Computed values

- Zr3N4 (Pnma), interstitial Fe atom: DFT (r2SCAN) binding energy (BE) of one additional Fe atom -2.20 eV, volume change on inserting one Fe atom 5.2 Å^3, change in total magnetic moment of the cell on adding one Fe atom 0.00 μB
- ordered Mg0.75Hg0.25Te (P-43m), Ge at the Te position: the study of a defect (r²SCAN+rVV10, against HSE06's band edges) ΔEf of the defect at midgap under optimal growth conditions for its formation 3.06 eV